Computed values

a-InGaZnO4, O atom (bonded to 3 In and 1 Zn; 3.12 Å from the defect) at interstitial H (charge +1; as a hydroxyl; nearest metals Ga at 2.4 Å, Ga at 2.5 Å, In at 2.5 Å, In at 2.6 Å and Zn at 3.3 Å) | LAK on r²SCAN geometries (remark: such values missed their lab check; a learned potential made the glass) | nuclear quadrupole coupling constant C_Q of ¹⁷O: 2.51 MHz
alpha-quartz SiO2 in P3_221, no. 154, Ir_Si, net magnetization 0 μB (q = +1), 1 μB (q = 0), metastable geometry for q = 0 | DD-r²SCAN | transition level ε(+/0) measured from the VBM: 3.80 eV | transition level ε(+/0) measured down from the CBM: 6.78 eV
SiH4 adsorbed on hydroxylated monoclinic HfO2(-111), with 2.3 terminal OH and 2.3 bridging OH per nm², coverage 0.76 per nm², intact | ωB97M-V//r²SCAN+rVV10 (remark: not checked against measurements) | electronic adsorption energy ΔE_ads, exothermic negative: -0.48 eV
the reaction Ru(EtCp)2(g) + 14 HCOOH(g) → Ru(s) + 28 CO(g) + 23 H2(g) | optB88-vdW//rev-vdW-DF2 (remark: this method missed its lab check, putting depositions too far uphill) | electronic reaction energy ΔEr: 32.89 eV | Gibbs free energy change at 200 °C for gaseous reactants and products each at 1 bar: 2.95 eV | Gibbs free energy change at 300 °C for gaseous reactants and products each at 1 bar: -2.04 eV | Gibbs free energy change at 400 °C for gaseous reactants and products each at 1 bar: -7.06 eV
p(2×2) asymmetric-dimer reconstruction of clean Si(100), O atom (in C5MoO5; bonded to C, and to Si of the surface) of reacted Mo(CO)6 (split into C5MoO5 (on Si) and CO (on Si)), surface concentration Γ = 0.85 nm⁻² | PBEsol ΔSCF on r²SCAN+rVV10 geometries (remark: its lab check passed, but had no case like this; other products may be lower) | O 1s binding energy (referenced to the vacuum level of the adsorbate-free surface, calibrated to one measured line): 538.59 eV
BHOC(CH3)(CHC(CH3)(O)) adsorbed on the Mo (110) facet | optB88-vdW//rev-vdW-DF2 (remark: the same calculation in rev-vdW-DF2 missed its lab check) | formation energy (gas-phase reference states: BH3, H2O, CH4, H2): 0.78 eV
gas-phase reaction Ti(N(CH3)2)2Cl2 → Ti(CH3NCH2)Cl2 + HN(CH3)2 | RPBE//PBE0-D3(BJ) (remark: the same calculation in ωB97M-V missed its lab check on main-group barriers; the saddle lies below the separated products) | activation enthalpy of an individual reaction step at 298 K: 148.7 kJ/mol